{"compound": "CN adlayer on the Si-terminated RhSi(011) surface (MnP-type structure, axes b < a < c)", "system": "1.58 nm² cell", "method": "optB88-vdW//rev-vdW-DF2", "remark": "not checked against measurements; the surface itself rearranges; lies above a mixture of thinner and denser layers in rev-vdW-DF2", "E_f/adsorbate (mean) at 8.8 per nm², gas references CH4, NH3 and H2 [eV]": 2.65}
{"compound": "surface-bound NH on the (110) facet of tungsten", "system": "1.14 nm² cell", "method": "r2SCAN+rVV10//rev-vdW-DF2", "mean reaction energy per adsorbate for forming the adlayer from NH3(g) and H2(g), at 0.9 nm⁻² [eV]": -1.72, "mean reaction energy per adsorbate for forming the adlayer from NH3(g) and H2(g), at 3.5 nm⁻² [eV]": -1.72, "mean reaction energy per adsorbate for forming the adlayer from NH3(g) and H2(g), at 5.3 nm⁻² [eV]": -1.70, "mean reaction energy per adsorbate for forming the adlayer from NH3(g) and H2(g), at 7.0 nm⁻² [eV]": -1.63, "mean reaction energy per adsorbate for forming the adlayer from NH3(g) and H2(g), at 8.8 nm⁻² [eV]": -1.59, "mean reaction energy per adsorbate for forming the adlayer from NH3(g) and H2(g), at 10.5 nm⁻² [eV]": -1.51}